Relaxed structures from a DFT study of Zn substituting for Ni at the Σ9 (221)[1-10] symmetric tilt grain boundary in CsCl-type NiAl

They can include metastable forms and reference structures, such as a clean host or a free molecule. Learned potentials proposed many of the starting structures, and made any amorphous part.

A bicrystal and its third vector (Al84Ni83Zn), relaxed in r2SCAN:
168
Lattice="6.075 6.075 0.0069 -6.075 6.075 0.0069 -0.0001 0.0316 27.7685" pbc="T T T"
Al -4.051 4.293 0.301
Al -0.002 4.293 0.301
Al 4.047 4.293 0.308
Ni -0.002 2.11 1.272
Ni -4.052 6.522 1.349
Ni -0.002 6.522 1.341
Ni 4.048 6.522 1.342
Ni -2.027 8.184 1.287
Ni 2.023 8.184 1.28
Al -2.027 5.587 2.275
Al 2.022 5.587 2.282
Al -0.002 11.661 2.282
Al -2.027 2.743 2.733
Al 2.023 2.743 2.74
Ni -4.053 4.208 2.73
Ni -0.002 4.209 2.728
Ni 4.048 4.208 2.737
Al -0.002 8.816 2.74
Ni -0.002 1.593 3.647
Ni -2.028 7.668 3.663
Ni 2.023 7.668 3.656
Al -4.052 6.265 4.01
Al -0.002 6.264 4.004
Al 4.048 6.265 4.003
Ni -2.028 4.81 4.524
Ni 2.024 4.81 4.531
Ni -0.002 10.885 4.533
Al -0.002 3.524 5.027
Al -2.027 9.597 5.044
Al 2.023 9.597 5.037
Ni -2.026 2.167 5.429
Ni 2.022 2.167 5.436
Ni -0.002 8.241 5.437
Al -0.002 0.807 5.943
Al -2.027 6.881 5.959
Al 2.023 6.881 5.952
Ni -4.054 5.547 6.397
Ni -0.002 5.546 6.401
Ni 4.049 5.547 6.404
Al -2.028 4.19 6.903
Al 2.024 4.19 6.909
Al -0.002 10.263 6.911
Ni -0.002 2.835 7.389
Ni -2.026 8.908 7.409
Ni 2.022 8.908 7.402
Al -4.051 7.573 7.844
Al -0.002 7.573 7.839
Al 4.047 7.573 7.837
Ni -0.002 0.141 8.35
Ni -2.028 6.215 8.371
Ni 2.024 6.215 8.364
Al -4.053 4.865 8.776
Al -0.002 4.865 8.781
Al 4.049 4.865 8.783
Ni -2.029 3.551 9.289
Ni 2.025 3.551 9.296
Ni -0.002 9.627 9.304
Al -0.002 2.131 9.767
Al -2.025 8.204 9.792
Al 2.021 8.204 9.785
Ni -0.002 6.848 10.149
Ni 4.048 6.844 10.147
Ni -4.053 6.844 10.154
Al -2.029 5.595 10.89
Al 2.025 5.595 10.897
Al -0.002 11.675 10.896
Ni -4.054 4.132 11.078
Ni -0.002 4.123 11.083
Ni 4.049 4.132 11.085
Al -2.029 2.799 11.616
Al 2.025 2.799 11.623
Al -0.002 8.89 11.637
Ni -0.002 1.768 12.299
Ni 2.014 7.827 12.35
Ni -2.017 7.827 12.357
Ni -4.044 6.217 12.485
Ni -0.002 6.177 12.451
Ni 4.04 6.216 12.478
Al -2.119 9.948 13.541
Al 2.115 9.948 13.534
Al -0.002 3.845 13.597
Al -2.013 5.796 13.649
Al -0.002 11.954 13.635
Al 2.009 5.796 13.656
Al -0.002 7.816 14.139
Al -4.041 7.905 14.198
Al 4.037 7.905 14.191
Ni -2.042 4.017 15.177
Ni 2.038 4.017 15.184
Ni -4.089 5.648 15.224
Ni 4.085 5.648 15.231
Zn -0.002 10.069 15.246
Ni -0.002 5.661 15.254
Al -0.002 0.611 16.174
Al -2.037 6.628 16.175
Al 2.033 6.628 16.168
Al -0.002 3.405 16.642
Ni -4.065 7.988 16.636
Ni -0.002 8.015 16.604
Ni 4.061 7.988 16.629
Al -2.092 9.445 16.787
Al 2.088 9.445 16.78
Ni -1.998 4.574 17.558
Ni 1.994 4.574 17.565
Ni -0.002 10.645 17.564
Al -4.048 5.956 17.908
Al -0.002 5.97 17.907
Al 4.044 5.956 17.915
Ni -0.002 1.329 18.436
Ni -2.027 7.404 18.433
Ni 2.023 7.404 18.426
Al -2.024 2.626 18.929
Al 2.019 2.625 18.936
Al -0.002 8.696 18.93
Ni -0.002 3.982 19.345
Ni -2.026 10.058 19.361
Ni 2.022 10.058 19.354
Al -2.027 5.342 19.857
Al 2.022 5.342 19.864
Al -0.002 11.418 19.867
Ni -4.054 6.678 20.321
Ni -0.002 6.681 20.316
Ni 4.049 6.678 20.315
Al -0.002 1.958 20.813
Al -2.028 8.032 20.821
Al 2.023 8.032 20.814
Ni -2.026 3.312 21.297
Ni 2.022 3.312 21.304
Ni -0.002 9.386 21.301
Al -4.052 4.653 21.744
Al -0.002 4.654 21.741
Al 4.048 4.653 21.75
Ni -2.027 6.01 22.265
Ni 2.023 6.01 22.272
Ni -0.002 12.085 22.28
Al -4.052 7.358 22.702
Al -0.002 7.358 22.695
Al 4.048 7.358 22.695
Ni -0.002 2.603 23.202
Ni -2.028 8.675 23.213
Ni 2.023 8.675 23.206
Al -2.028 4.018 23.676
Al 2.023 4.018 23.683
Al -0.002 10.09 23.683
Ni -4.053 5.371 24.06
Ni -0.002 5.371 24.057
Ni 4.048 5.371 24.067
Al -0.002 0.562 24.782
Al -2.028 6.636 24.793
Al 2.023 6.636 24.786
Ni -4.052 8.104 25.005
Ni -0.002 8.103 25
Ni 4.047 8.104 24.998
Al -0.002 3.338 25.544
Al -2.027 9.411 25.557
Al 2.022 9.411 25.55
Ni -2.029 4.431 26.198
Ni 2.024 4.431 26.205
Ni -0.002 10.506 26.204
Ni -4.052 6.035 26.371
Ni -0.002 6.033 26.368
Ni 4.048 6.035 26.377
Al -0.002 0.391 27.524
Al -2.027 2.333 27.479
Al 2.022 2.333 27.486
Al -2.027 6.467 27.537
Al 2.022 6.467 27.53
Al -0.002 8.408 27.487
